Calculations on a neutral sulfur monovacancy (site 5 of 6) in trigonal ordered SnS1.5Te0.5 [P3m1, #156] (48-atom cell, μi = μi(pure element)) with HSE06+D3(BJ) (remark: doubtful: it includes the strain energy of another functional's geometry) yield a formation enthalpy of 2.13 eV.

With HSE06, we obtain for a neutral iridium monovacancy (site 2 of 3) in tetragonal Sr2Ir4InGe3 [P-4m2, #115] (30-atom cell, μi = μi(pure element)) (remark: doubtful: it includes the strain energy of another functional's geometry) a formation enthalpy of 1.70 eV.

With HSE06, we obtain for a neutral ruthenium self-interstitial in trigonal BaRuSbO6 [P312, #149] (27-atom cell, μi = μi(pure element)) (remark: doubtful: it includes the strain energy of another functional's geometry) a formation enthalpy of 1.67 eV.

With HSE06, we obtain for a neutral Pt vacancy in La2PtZn3Ga4 [P-4m2] (40-atom cell, from the pure elements) (remark: doubtful: it includes the strain energy of another functional's geometry) a formation enthalpy of 2.50 eV.

With r²SCAN, we obtain for a neutral yttrium monovacancy in tetragonal YSeF [P4/nmm, #129] (24-atom cell, μi = μi(pure element)) a formation enthalpy of 8.54 eV.

Calculations on a neutral selenium monovacancy (site 3 of 3) in monoclinic HfPt4S4Se6 [C2/m, #12] (30-atom cell, μi = μi(pure element)) with rVV10 yield a formation enthalpy of 1.83 eV.

Calculations on a neutral sulfur monovacancy (6-fold site) in rhombohedral LiSbS2 [R-3, #148] (48-atom cell, μi = μi(pure element)) with r²SCAN+D4 yield a formation enthalpy of 1.82 eV.

With r²SCAN, we obtain for a neutral platinum-on-sulfur antisite in orthorhombic Cs2Pt3S4 [Fmmm, #69] (36-atom cell, μi = μi(pure element)) a formation enthalpy of 3.04 eV.

Calculations on a neutral zirconium monovacancy (site 3 of 3) in triclinic Zr3TiNb2N6 [P1, #1] (24-atom cell, μi = μi(pure element)) with r²SCAN yield a formation enthalpy of 2.14 eV.

Calculations on a neutral hafnium-on-tantalum antisite in trigonal HfTaS2Te2 [P3m1, #156] (24-atom cell, μi = μi(pure element)) with HSE06+D3(BJ) (remark: doubtful: it includes the strain energy of another functional's geometry) yield a formation enthalpy of -2.04 eV.

Calculations on a neutral strontium-on-lanthanum antisite in trigonal Sr2Ca4La [P3m1, #156] (28-atom cell, μi = μi(pure element)) with r²SCAN yield a formation enthalpy of 0.03 eV.

With r²SCAN, we obtain for a neutral phosphorus monovacancy (next to 2 Ga and 2 In) in triclinic In2Ga2P3Sb [P1, #1] (32-atom cell, μi = μi(pure element)) a formation enthalpy of 2.18 eV.